First-principles data

## SrSn3Te4 (P4/mmm), p-type conduction
r2SCAN+SOC results
remark: The undoped crystal's own electrons and holes change the coefficient by 10 μV/K or more up to 10¹⁸ per cm³ at 600 K and up to 10¹⁹ at 900 K, and the second set's often at heavier doping and lower temperature too. Those values hang on the gap, and on giving electrons and holes the same relaxation time. r2SCAN usually makes a gap too narrow. HSE06 gives these bands a gap of 0.29 eV
thermoelectric power (TEP) at 900 K with doping of 1e+18 per cubic centimetre: 86 uV/K
thermoelectric power (TEP) at 900 K with doping of 1e+19 per cubic centimetre: 200 uV/K
thermoelectric power (TEP) at 900 K with doping of 1e+20 per cubic centimetre: 179 uV/K
thermoelectric power (TEP) at 900 K with doping of 1e+21 per cubic centimetre: 80 uV/K

## La4Ga2O9 cuspidine, p-type conduction
r2SCAN+SOC results
remark: The holes are so heavy that they may hop rather than move in bands, which the calculation assumes
thermoelectric power (TEP) at 900 K with doping of 1e+18 per cubic centimetre: 854 uV/K
thermoelectric power (TEP) at 900 K with doping of 1e+19 per cubic centimetre: 655 uV/K
thermoelectric power (TEP) at 900 K with doping of 1e+20 per cubic centimetre: 457 uV/K
thermoelectric power (TEP) at 900 K with doping of 1e+21 per cubic centimetre: 258 uV/K

## beta-Sr2SiO4, p-type conduction
HSE06+SOC results
thermoelectric power (TEP) at 900 K with doping of 1e+18 per cubic centimetre: 827 uV/K
thermoelectric power (TEP) at 900 K with doping of 1e+19 per cubic centimetre: 629 uV/K
thermoelectric power (TEP) at 900 K with doping of 1e+20 per cubic centimetre: 430 uV/K
thermoelectric power (TEP) at 900 K with doping of 1e+21 per cubic centimetre: 234 uV/K

## Bi3TaO7 (C2221), p-type conduction
HSE06+SOC results
thermoelectric power (TEP) at 900 K with doping of 1e+18 per cubic centimetre: 790 uV/K
thermoelectric power (TEP) at 900 K with doping of 1e+19 per cubic centimetre: 592 uV/K
thermoelectric power (TEP) at 900 K with doping of 1e+20 per cubic centimetre: 394 uV/K
thermoelectric power (TEP) at 900 K with doping of 1e+21 per cubic centimetre: 195 uV/K

## tetragonal NdVO4, p-type conduction
HSE results
thermoelectric power (TEP) at 900 K with doping of 1e+18 per cubic centimetre: 886 uV/K
thermoelectric power (TEP) at 900 K with doping of 1e+19 per cubic centimetre: 688 uV/K
thermoelectric power (TEP) at 900 K with doping of 1e+20 per cubic centimetre: 489 uV/K
thermoelectric power (TEP) at 900 K with doping of 1e+21 per cubic centimetre: 291 uV/K

## Sr5Ge2N6 (C2/c), holes
r2SCAN+SOC results
thermoelectric power (TEP) at 900 K with doping of 1e+18 per cubic centimetre: 736 uV/K
thermoelectric power (TEP) at 900 K with doping of 1e+19 per cubic centimetre: 538 uV/K
thermoelectric power (TEP) at 900 K with doping of 1e+20 per cubic centimetre: 340 uV/K
thermoelectric power (TEP) at 900 K with doping of 1e+21 per cubic centimetre: 150 uV/K

## Rb2Cr2O7 (C2/c), conduction-band electrons
HSE06+SOC results
remark: The electrons are so heavy that they may hop rather than move in bands, which the calculation assumes
thermoelectric power (TEP) at 900 K with doping of 1e+18 per cubic centimetre: -854 uV/K
thermoelectric power (TEP) at 900 K with doping of 1e+19 per cubic centimetre: -655 uV/K
thermoelectric power (TEP) at 900 K with doping of 1e+20 per cubic centimetre: -456 uV/K
thermoelectric power (TEP) at 900 K with doping of 1e+21 per cubic centimetre: -257 uV/K

## Ca3CrN4 (Pnma), p-type conduction
r2SCAN+SOC results
thermoelectric power (TEP) at 900 K with doping of 1e+18 per cubic centimetre: 734 uV/K
thermoelectric power (TEP) at 900 K with doping of 1e+19 per cubic centimetre: 535 uV/K
thermoelectric power (TEP) at 900 K with doping of 1e+20 per cubic centimetre: 338 uV/K
thermoelectric power (TEP) at 900 K with doping of 1e+21 per cubic centimetre: 152 uV/K

## Mg6HfS8 (Fm-3m), electrons
HSE06+SOC results
thermoelectric power (TEP) at 900 K with doping of 1e+18 per cubic centimetre: -759 uV/K
thermoelectric power (TEP) at 900 K with doping of 1e+19 per cubic centimetre: -561 uV/K
thermoelectric power (TEP) at 900 K with doping of 1e+20 per cubic centimetre: -363 uV/K
thermoelectric power (TEP) at 900 K with doping of 1e+21 per cubic centimetre: -168 uV/K

## Rb2CdO2 (Pbcn), conduction-band electrons
HSE06+SOC results
thermoelectric power (TEP) at 900 K with doping of 1e+18 per cubic centimetre: -514 uV/K
thermoelectric power (TEP) at 900 K with doping of 1e+19 per cubic centimetre: -318 uV/K
thermoelectric power (TEP) at 900 K with doping of 1e+20 per cubic centimetre: -141 uV/K

## Sr2LaBiO6 (R-3), p-type conduction
HSE06+SOC results
thermoelectric power (TEP) at 900 K with doping of 1e+18 per cubic centimetre: 842 uV/K
thermoelectric power (TEP) at 900 K with doping of 1e+19 per cubic centimetre: 644 uV/K
thermoelectric power (TEP) at 900 K with doping of 1e+21 per cubic centimetre: 250 uV/K

## ZnSbF7 (Imma), electrons
r2SCAN+SOC results
thermoelectric power (TEP) at 900 K with doping of 1e+18 per cubic centimetre: -598 uV/K
thermoelectric power (TEP) at 900 K with doping of 1e+19 per cubic centimetre: -400 uV/K
thermoelectric power (TEP) at 900 K with doping of 1e+20 per cubic centimetre: -210 uV/K
thermoelectric power (TEP) at 900 K with doping of 1e+21 per cubic centimetre: -67 uV/K

## chalcopyrite MgGeSb2, conduction-band electrons
HSE06+SOC results
thermoelectric power (TEP) at 900 K with doping of 1e+18 per cubic centimetre: -603 uV/K
thermoelectric power (TEP) at 900 K with doping of 1e+19 per cubic centimetre: -469 uV/K
thermoelectric power (TEP) at 900 K with doping of 1e+20 per cubic centimetre: -280 uV/K
thermoelectric power (TEP) at 900 K with doping of 1e+21 per cubic centimetre: -116 uV/K

## Bi2(SO4)3 (C2/c), conduction-band electrons
r2SCAN+SOC results
remark: The electrons are so heavy that they may hop rather than move in bands, which the calculation assumes
thermoelectric power (TEP) at 900 K with doping of 1e+18 per cubic centimetre: -802 uV/K
thermoelectric power (TEP) at 900 K with doping of 1e+19 per cubic centimetre: -603 uV/K
thermoelectric power (TEP) at 900 K with doping of 1e+20 per cubic centimetre: -405 uV/K
thermoelectric power (TEP) at 900 K with doping of 1e+21 per cubic centimetre: -207 uV/K

## AlVO4 (P-1), conduction-band electrons
r2SCAN+SOC results
remark: The electrons are so heavy that they may hop rather than move in bands, which the calculation assumes
thermoelectric power (TEP) at 900 K with doping of 1e+18 per cubic centimetre: -885 uV/K
thermoelectric power (TEP) at 900 K with doping of 1e+19 per cubic centimetre: -686 uV/K
thermoelectric power (TEP) at 900 K with doping of 1e+20 per cubic centimetre: -488 uV/K
thermoelectric power (TEP) at 900 K with doping of 1e+21 per cubic centimetre: -289 uV/K

## Sr4Hf3ZrO12 (P-1), holes
HSE06+SOC results
thermoelectric power (TEP) at 900 K with doping of 1e+18 per cubic centimetre: 899 uV/K
thermoelectric power (TEP) at 900 K with doping of 1e+19 per cubic centimetre: 700 uV/K
thermoelectric power (TEP) at 900 K with doping of 1e+20 per cubic centimetre: 502 uV/K
thermoelectric power (TEP) at 900 K with doping of 1e+21 per cubic centimetre: 304 uV/K

## CaLaAl3O7 (P21), p-type conduction
HSE06+SOC results
remark: The holes are so heavy that they may hop rather than move in bands, which the calculation assumes
thermoelectric power (TEP) at 900 K with doping of 1e+18 per cubic centimetre: 833 uV/K
thermoelectric power (TEP) at 900 K with doping of 1e+19 per cubic centimetre: 634 uV/K
thermoelectric power (TEP) at 900 K with doping of 1e+20 per cubic centimetre: 436 uV/K
thermoelectric power (TEP) at 900 K with doping of 1e+21 per cubic centimetre: 240 uV/K

## Ba3Ga2HfO8 (P-3m1), electrons
r2SCAN+SOC results
thermoelectric power (TEP) at 900 K with doping of 1e+18 per cubic centimetre: -534 uV/K
thermoelectric power (TEP) at 900 K with doping of 1e+19 per cubic centimetre: -338 uV/K
thermoelectric power (TEP) at 900 K with doping of 1e+20 per cubic centimetre: -158 uV/K
thermoelectric power (TEP) at 900 K with doping of 1e+21 per cubic centimetre: -88 uV/K

## Rb2SnCl6 (Fm-3m), conduction-band electrons
r2SCAN+SOC results
thermoelectric power (TEP) at 900 K with doping of 1e+18 per cubic centimetre: -548 uV/K
thermoelectric power (TEP) at 900 K with doping of 1e+19 per cubic centimetre: -351 uV/K
thermoelectric power (TEP) at 900 K with doping of 1e+20 per cubic centimetre: -168 uV/K

## pyrite-type ZnSe2 (Pa-3), p-type conduction
HSE06+SOC results
thermoelectric power (TEP) at 900 K with doping of 1e+18 per cubic centimetre: 679 uV/K
thermoelectric power (TEP) at 900 K with doping of 1e+19 per cubic centimetre: 481 uV/K
thermoelectric power (TEP) at 900 K with doping of 1e+20 per cubic centimetre: 285 uV/K
thermoelectric power (TEP) at 900 K with doping of 1e+21 per cubic centimetre: 108 uV/K

## CdSO4 (Cmcm), electrons
HSE06+SOC results
thermoelectric power (TEP) at 900 K with doping of 1e+18 per cubic centimetre: -532 uV/K
thermoelectric power (TEP) at 900 K with doping of 1e+19 per cubic centimetre: -336 uV/K
thermoelectric power (TEP) at 900 K with doping of 1e+20 per cubic centimetre: -154 uV/K

## Ag4SnP10 (R3m), holes
r2SCAN+SOC results
remark: The undoped crystal's own electrons and holes change the coefficient by 10 μV/K or more up to 10²⁰ per cm³ at 300 K, up to 10²⁰ at 600 K and up to 10²⁰ at 900 K, and the second set's often at heavier doping and lower temperature too. Those values, of which some even have their sign reversed, hang on the overlap, and on giving electrons and holes the same relaxation time. r2SCAN can close a real gap. HSE06 gives these bands no gap
thermoelectric power (TEP) at 900 K with doping of 1e+18 per cubic centimetre: -11 uV/K
thermoelectric power (TEP) at 900 K with doping of 1e+19 per cubic centimetre: -6 uV/K
thermoelectric power (TEP) at 900 K with doping of 1e+20 per cubic centimetre: 33 uV/K
thermoelectric power (TEP) at 900 K with doping of 1e+21 per cubic centimetre: 73 uV/K

## cubic perovskite BaZrO3, conduction-band electrons
HSE06+SOC results
thermoelectric power (TEP) at 900 K with doping of 1e+18 per cubic centimetre: -688 uV/K
thermoelectric power (TEP) at 900 K with doping of 1e+19 per cubic centimetre: -490 uV/K
thermoelectric power (TEP) at 900 K with doping of 1e+20 per cubic centimetre: -296 uV/K
thermoelectric power (TEP) at 900 K with doping of 1e+21 per cubic centimetre: -127 uV/K

## Pb2(SeO4)F2 (C2/c), p-type conduction
r2SCAN+SOC results
thermoelectric power (TEP) at 900 K with doping of 1e+18 per cubic centimetre: 693 uV/K
thermoelectric power (TEP) at 900 K with doping of 1e+19 per cubic centimetre: 495 uV/K
thermoelectric power (TEP) at 900 K with doping of 1e+20 per cubic centimetre: 296 uV/K
thermoelectric power (TEP) at 900 K with doping of 1e+21 per cubic centimetre: 105 uV/K